Simulation summary

r2SCAN+DMFT at 600 K with no U on the anions predicts that Cu₂NiO₂ [C2/c] has a photon energy at which an insulator's DMFT absorption coefficient reaches 5 μm⁻¹ of 2.1 eV, a DMFT-calculated solar absorptivity of the insulator at a film thickness of 200 nm of 38 %, a DMFT-calculated linear absorption coefficient for 633 nm light of 2.9 per μm, a R(633 nm) from DMFT of 24 % and a paramagnetic gap from the DMFT optics calculation of 1.2 eV.

PBEsol+DMFT at 600 K with no U on the anions predicts that mullite-type Bi₂Fe₄O₉ has a photon energy at which an insulator's DMFT absorption coefficient reaches 5 μm⁻¹ of 2.6 eV, a DMFT-calculated linear absorption coefficient for 633 nm light of 1.3 per μm, a R(633 nm) from DMFT of 16 %, a paramagnetic-phase gap from DMFT optics of 1.6 eV and a DMFT solar absorptance of a 200 nm film of 24 %. Experimentally, Bi2Fe4O9 (Pbam) has a band gap of 2.1 eV (approximate value).